DFT results

ThOHCl (R-3m) was studied in TM, where its reciprocal of the direction-averaged inverse hole effective mass equals 0.947 mₑ.
Within PBEsol, BeZn2Hg2Te5 (P1, #1) is found to have a reciprocal of the direction-averaged inverse hole effective mass of 0.168 mₑ and a mixing energy relative to BeZn4Te5 and BeHg4Te5 in the I-4 structure of 4.251 meV per atom.
Within HSE06+D3(BJ), a sheet of MgV2Cl6 (C2/m) (2 layers) (remark: not the ground state; doubtful) is found to have a reciprocal of the direction-averaged inverse hole effective mass of 4.730 mₑ.
Within MGGAC, a nanosheet of CdAt2 (R-3m, #166) (2L) is found to have a reciprocal of the direction-averaged inverse hole effective mass of 0.586 mₑ.
MgMnF4 (C2/c, #15) was studied in r2SCAN+rVV10 (remark: doubtful), where its reciprocal of the direction-averaged inverse hole effective mass equals 4.798 mₑ.
W3Se5S (Cm, #8) was studied in rev-vdW-DF2, where its reciprocal of the direction-averaged inverse hole effective mass equals 0.869 mₑ, its VRH shear modulus G equals 35.98 GPa, its E_VRH equals 87.41 GPa, its maximum phonon frequency at Γ (simulation cell) equals 373.4 1/cm, its mixing energy relative to WS2 and WSe2 in the R3m structure equals 1.127 meV per atom and its Poisson's ratio (Voigt–Reuss–Hill average) equals 0.215.
Ag4TaNb3O12 (Im-3m) was studied in r2SCAN+rVV10, where its reciprocal of the direction-averaged inverse hole effective mass equals 1.566 mₑ.
AlGaS2Se (Cc, #9) was studied in PBEsol (remark: doubtful), where its reciprocal of the direction-averaged inverse hole effective mass equals 1.948 mₑ.
LuH2Br (R-3m, #166) was studied in r2SCAN+D3(BJ), where its reciprocal of the direction-averaged inverse hole effective mass equals 0.238 mₑ.
Within PBEsol, InSeO3F (P21/m, #11) is found to have a reciprocal of the direction-averaged inverse hole effective mass of 1.335 mₑ.
Within r2SCAN+D4, a nanosheet of SiSe (Cmc21, #36) (1L) is found to have a reciprocal of the direction-averaged inverse hole effective mass of 0.965 mₑ.
Li2PbGeS2Se2 (P2) was studied in PBEsol, where its reciprocal of the direction-averaged inverse hole effective mass equals 0.550 mₑ.
Ba2Cu2O3 (C2/m, #12) was studied in rVV10 (remark: doubtful), where its reciprocal of the direction-averaged inverse hole effective mass equals 3.564 mₑ.
SrCaRuH6 (F-43m) was studied in WC (remark: doubtful), where its reciprocal of the direction-averaged inverse hole effective mass equals 9.107 mₑ.
Within r2SCAN, HgZn4SeTe4 (Cm, #8) is found to have a reciprocal of the direction-averaged inverse hole effective mass of 0.411 mₑ.
Bi2O2BrI (P4mm, #99) was studied in rVV10, where its reciprocal of the direction-averaged inverse hole effective mass equals 0.728 mₑ, its VRH shear modulus G equals 21.83 GPa, its E_VRH equals 55.21 GPa, its elastic modulus C11 equals 105.4 GPa and its elastic modulus C12 equals 47.93 GPa.